{"compound": "Ca4Au5In", "space_group": "P4/mmm", "method": "PET-MAD-S 1.6 (machine-learned potential)", "stiffness matrix element C44 [GPa]": 21.73, "ν_VRH": 0.332, "polycrystalline longitudinal sound velocity [km/s]": 3.001, "shear sound speed (polycrystalline) [km/s]": 1.504, "Debye temperature Θ_D from the average sound velocity [K]": 176.8}
{"compound": "trigonal In2Al4P5Sb", "space_group": "P3m1", "system": "neutral In self-interstitial (In_i), 36-atom supercell, elemental reference states", "method": "DFT-r2SCAN", "defect formation energy [eV]": 3.8}
{"compound": "H3SeBr", "space_group": "R3m", "method": "DFT (LDA)", "remark": "doubtful: it relaxed to a cell whose proportions differ from the given one's by over 8%", "shear modulus (VRH average) [GPa]": 9.75, "VRH Young's modulus [GPa]": 25.48, "stiffness matrix element C11 [GPa]": 52.38, "stiffness matrix element C12 [GPa]": 17.10, "stiffness matrix element C13 [GPa]": 16.15, "stiffness matrix element C33 [GPa]": 19.66}
{"compound": "NiAg2Zn5", "space_group": "I4/mmm", "system": "neutral Zn vacancy (12-fold site), 32-atom cell", "method": "DFT-r2SCAN", "average nearest-neighbor outward relaxation at the defect site [Å]": -0.099, "max. displacement of host atoms [Å]": 0.263}
{"compound": "ZrTa2MoSiGe", "space_group": "C2", "method": "AM05", "calculated E_g [eV]": 0.0}
{"compound": "TiTa2VC3", "space_group": "R3m", "system": "N substituting for C (next to 3 Ta and 3 V), 1 in 12", "method": "DFT-HSE06", "remark": "doubtful: the average over energy may be far from the value at the Fermi level itself, and can even change the other way", "average DOS within approximately ±0.4 eV of the Fermi level [states/eV per atom]": 0.391}
{"compound": "Ca4BiTe2I", "space_group": "I4/mmm", "method": "DFT-r2SCAN", "calculated maximum gap around the Fermi energy [eV]": 1.244, "calculated energy gap between occupied and unoccupied states [eV]": 1.244}
{"compound": "YTaAl", "space_group": "P4/nmm", "system": "(100) surface, 4.1 Å film", "method": "optB86b-vdW", "remark": "doubtful: it includes the strain energy of another functional's geometry", "E_surf [J/m²]": 1.7}
{"compound": "(010)-oriented orthorhombic intermetallic MgNiIn surface", "space_group": "Pnma", "system": "8.6 Å thick film", "method": "rev-vdW-DF2", "WF [eV]": 4.2}
{"compound": "orthorhombic Ti3Ir2CoGa2Al", "space_group": "Amm2", "method": "DFT-r2SCAN", "average DOS within approximately ±0.4 eV of the Fermi level [states/eV per atom]": 0.458, "spin polarisation in the vicinity of the Fermi level [%]": 10.60, "maximum atom-resolved spin moment [μB]": 0.656}
{"compound": "(001)-oriented orthorhombic intermetallic VCr3 surface", "space_group": "Cmcm", "system": "4.0 Å thick film", "method": "DFT (LDA)", "remark": "doubtful: it includes the strain energy of another functional's geometry", "E_surf [J/m²]": 3.4}
{"compound": "intermetallic Y4Ru2Ag", "system": "(0001) slab, ≈8-Å-thick layer, indices in the ordered crystal's lattice basis", "method": "optB86b-vdW+U+SOC", "WF [eV]": 2.8}
{"compound": "(110)-oriented tetragonal intermetallic Sc3Ru2Pt surface", "space_group": "P4/mmm", "system": "9.1 Å thick film", "method": "MACE-MPA-0 (machine-learned potential)", "E_surf [J/m²]": 1.7}
{"compound": "tetragonal intermetallic Co4PdAl5", "space_group": "P4/mmm", "method": "DFT-PBEsol", "stiffness matrix element C33 [GPa]": 263.8, "stiffness matrix element C44 [GPa]": 129.0, "ν_VRH": 0.260, "polycrystalline longitudinal sound velocity [km/s]": 7.035, "shear sound speed (polycrystalline) [km/s]": 4.005, "Debye temperature Θ_D from the average sound velocity [K]": 581.7}
{"compound": "trigonal intermetallic Fe5Sn", "space_group": "P-3m1", "method": "DFT-PBEsol", "heat of formation [eV per atom]": 0.0}
{"compound": "cubic intermetallic Rh7Co", "space_group": "Fm-3m", "system": "neutral Co vacancy (V_Co), Rh-rich limit, 32-atom supercell", "method": "MACE-MPA-0 (machine-learned potential)", "remark": "not the ground state", "defect formation energy [eV]": 1.8}
{"compound": "CdB2GeO6", "space_group": "R-3", "system": "Sb substituting for Cd, 1 in 4", "method": "DFT-HSE06", "remark": "doubtful: the k-mesh, or the interpolation on it, may be too coarse", "calculated maximum gap around the Fermi energy [eV]": 4.443}
{"compound": "tetragonal palladium tin germanide (Pd5SnGe)", "space_group": "P4/mmm", "system": "neutral Pd-on-Sn antisite defect (Pd_Sn), 28-atom supercell, elemental reference states", "method": "PET-OMat-S (machine-learned potential)", "defect formation energy [eV]": 1.7}
{"compound": "tetragonal intermetallic Zr6AuAg", "space_group": "I4/mmm", "system": "neutral Zr vacancy (V_Zr) (next to 12 Zr), 32-atom supercell, elemental reference states", "method": "DFT-r2SCAN", "defect formation energy [eV]": 3.4}
{"compound": "(100)-oriented tetragonal aluminium antimonide surface", "space_group": "P4_2/mnm", "system": "15.0 Å thick film", "method": "PET-MAD-S 1.6 (machine-learned potential)", "E_surf [J/m²]": 0.5}
{"compound": "Cs4TlCl5", "space_group": "I4", "system": "(110) surface, 7.6 Å film", "method": "DFT (LDA)", "EA [eV]": 1.5}
{"compound": "orthorhombic silver aluminum oxide", "system": "substitutional Ca on the Ag site (Ca_Ag), site fraction 1/8", "method": "DFT-r2SCAN", "lattice parameter along the a axis [Å]": 5.431, "b [Å]": 7.032, "cell parameter along the c axis [Å]": 5.397, "average distance from the impurity site to the 4 nearest atoms [Å]": 2.327, "relative change in volume per atom [%]": 1.190}
{"compound": "hexagonal vanadium gold aluminum carbide (V4AuAlC2)", "space_group": "P-6m2", "system": "(11-20) facet, 5.8 Å thick film", "method": "DFT-HSE06", "calculated E_g [eV]": 0.0}
{"compound": "CoCuInBi", "space_group": "Pmc21", "system": "(110) surface, 12.9 Å film", "method": "WC", "remark": "doubtful: it includes the strain energy of another functional's geometry", "E_surf [J/m²]": 1.0}
{"compound": "(010)-oriented orthorhombic ordered Sn0.75Ge0.25O2 surface", "space_group": "Immm", "system": "9.9 Å thick film", "method": "DFT-HSE06", "calculated E_g [eV]": 2.0}
{"compound": "monoclinic Ge2Sn4S4TeSe", "space_group": "Cm", "method": "DFT-r2SCAN", "mass density [g/cc]": 4.953, "average nearest-neighbor distance [Å]": 2.634, "lattice parameter along the a axis [Å]": 6.016, "b [Å]": 17.99, "cell parameter along the c axis [Å]": 11.84, "β (conventional cell) [degrees]": 91.67}
{"compound": "LaPdGa2Al4", "space_group": "P4/mmm", "method": "DFT-HSE06", "mean atomic volume [Å^3/atom]": 19}
{"compound": "tetragonal sodium silver chloride (Na2AgCl3)", "space_group": "I4/mmm", "system": "(001) facet, 8.3 Å thick film", "method": "DFT-HSE06", "EA [eV]": 2.3}
{"compound": "trigonal In3PSb2", "space_group": "P-3m1", "system": "substitutional Ge on the P site (Ge_P), site fraction 1/4", "method": "optB86b-vdW", "average DOS within approximately ±0.4 eV of the Fermi level [states/eV per atom]": 0.528}
{"compound": "tetragonal intermetallic IrCo", "space_group": "I4_1/amd", "method": "DFT-HSE06", "remark": "doubtful: it includes the strain energy of another functional's geometry", "heat of formation [eV per atom]": 0.0}
{"compound": "Nb6NiCu", "space_group": "I4/mmm", "system": "(100) surface, 9.3 Å film", "method": "DFT-HSE06", "WF [eV]": 4.4}
{"compound": "trigonal hafnium zirconium titanium nitride (HfZrTi4N6)", "space_group": "P3m1", "system": "substitutional F on the N site (F_N) (site 2 of 6), site fraction 1/24", "method": "DFT-r2SCAN", "lattice parameter along the a axis [Å]": 3.085, "cell parameter along the c axis [Å]": 15.09, "average distance from the impurity site to the 6 nearest atoms [Å]": 2.356, "relative change in volume per atom [%]": 0.700}